First-principles data

HSE03 predicts that MgLaYAl in F-43m has a calculated band gap of 0.00 eV.
PBEsol predicts that Ni2In-type SrF₂ in #194 has a calculated band gap of 6.01 eV.